DFT results

We ran DFT (r2SCAN) on Zr4Ta4CuAu3 (I4mm) and found that its mass density is 12.83 g cm⁻³, its average nearest-neighbor distance is 2.842 Å, its lattice constant a is 4.875 Å, its lattice parameter c is 18.98 Å and its avg. NN distance at the Cu site (14 neighbors) is 3.064 Å.

When BaLu2Ag3 (P4/mmm) is calculated with DFT (r2SCAN), the mass density is 8.884 g cm⁻³, the average nearest-neighbor distance is 3.102 Å, the lattice constant a is 3.676 Å, the lattice parameter c is 11.22 Å and the avg. NN distance at the Lu site (14 neighbors) is 3.313 Å.

We ran DFT (r2SCAN) on ZnInNO (#26) and found that its mass density is 6.285 g cm⁻³, its average nearest-neighbor distance is 2.037 Å, its lattice constant a is 3.486 Å, its unit-cell parameter b is 5.808 Å, its lattice parameter c is 5.486 Å and its avg. NN distance at the In site (4 neighbors) is 2.120 Å.

We ran DFT (r2SCAN) on Li2YInSeS3 (Pm) and found that its mass density is 4.008 g cm⁻³, its average nearest-neighbor distance is 2.663 Å, its lattice constant a is 6.686 Å, its unit-cell parameter b is 3.869 Å, its lattice parameter c is 6.702 Å and its β angle of the conventional unit cell is 110.2 deg.

We ran DFT (r2SCAN) on Sr2MgLi (#99) and found that its mass density is 2.290 g cm⁻³, its average nearest-neighbor distance is 3.341 Å, its lattice constant a is 4.056 Å, its lattice parameter c is 9.103 Å and its avg. NN distance at the Li site (4 neighbors) is 3.129 Å.

We ran DFT (r2SCAN) on BeCd3Se2Te2 (#42) and found that its mass density is 5.554 g cm⁻³, its average nearest-neighbor distance is 2.477 Å, its lattice constant a is 8.598 Å, its unit-cell parameter b is 8.741 Å, its lattice parameter c is 12.08 Å and its mean nearest-neighbour (NN) distance of beryllium for a coordination number of 4 is 2.367 Å.

When ordered LaCo4Al0.5Ga0.5 (#71) is calculated with DFT (r2SCAN), the mass density is 7.530 g cm⁻³, the average nearest-neighbor distance is 2.516 Å, the lattice constant a is 5.045 Å, the unit-cell parameter b is 7.987 Å, the lattice parameter c is 9.259 Å and the mean nearest-neighbour (NN) distance of aluminum for a coordination number of 8 is 2.653 Å.

We ran DFT (r2SCAN) on ordered LiSn0.5Ge0.5Te2 (#42) and found that its mass density is 4.671 g cm⁻³, its average nearest-neighbor distance is 2.694 Å, its lattice constant a is 8.508 Å, its unit-cell parameter b is 10.39 Å, its lattice parameter c is 11.52 Å and its avg. NN distance at the Li site (4 neighbors) is 2.795 Å.

We ran DFT (r2SCAN) on VNb2Rh3 (#123) and found that its mass density is 10.15 g cm⁻³, its average nearest-neighbor distance is 2.684 Å, its lattice constant a is 2.813 Å, its lattice parameter c is 11.28 Å and its avg. NN distance at the V site (12 neighbors) is 2.664 Å.

When ordered Sr3Sn0.5Ge0.5O (#225) is calculated with DFT (r2SCAN), the mass density is 4.696 g cm⁻³, the average nearest-neighbor distance is 2.760 Å, the lattice constant a is 10.19 Å, the mean nearest-neighbour (NN) distance of tin for a coordination number of 12 is 3.604 Å and the mean nearest-neighbour (NN) distance of germanium for a coordination number of 12 is 3.604 Å.

When ordered Sn0.5Ge0.5 (#24) is calculated with DFT (r2SCAN), the mass density is 5.524 g cm⁻³, the average nearest-neighbor distance is 2.585 Å, the lattice constant a is 6.126 Å, the unit-cell parameter b is 6.131 Å, the lattice parameter c is 12.25 Å and the avg. NN distance at the Sn site (4 neighbors) is 2.730 Å.

When Zn3Zr2TiN6 (P31m) is calculated with DFT (r2SCAN), the mass density is 6.006 g cm⁻³, the average nearest-neighbor distance is 2.012 Å, the lattice constant a is 5.569 Å, the lattice parameter c is 5.254 Å, the mean nearest-neighbour (NN) distance of zirconium for a coordination number of 6 is 2.213 Å and the mean nearest-neighbour (NN) distance of titanium for a coordination number of 6 is 2.154 Å.